1. Mo3VS6Se2 (Imm2, no. 44), tellurium-for-selenium substitution (Te_{Se}), 1 in 4: GFN1-xTB (tight binding) (remark: doubtful: it relaxed to a cell whose proportions differ from the given one's by over 8%) DOS within ~0.4 eV of EF 0.671 states/eV per atom
2. intermetallic Ca6Mg5Al (Immm, no. 71): DFT (r2SCAN) DOS within ~0.4 eV of EF 0.691 states/eV per atom
3. intermetallic WRh3 (P6_3/mmc, no. 194): hybrid DFT (HSE06) DOS within ~0.4 eV of EF 0.544 states/eV per atom
4. intermetallic Mg5RhAg (P4/mmm, no. 123): mBEEF DOS within ~0.4 eV of EF 0.395 states/eV per atom
5. Cu3Au-type TiIr3: DFT-LDA DOS within ~0.4 eV of EF 0.751 states/eV per atom
6. intermetallic Y2Ir3CoGa4 (P-4m2, no. 115), neutral gallium vacancy (V_{Ga}) (site 3 of 3), 30-atom cell: WC DOS within ~0.4 eV of EF 0.604 states/eV per atom
7. intermetallic MgLaAg (P31m, no. 157): AM05 DOS within ~0.4 eV of EF 0.967 states/eV per atom
8. Ag3Al5 (P4mm), neutral Al vacancy (site 1 of 5), 32-atom cell: hybrid DFT (HSE06) DOS within ~0.4 eV of EF 0.249 states/eV per atom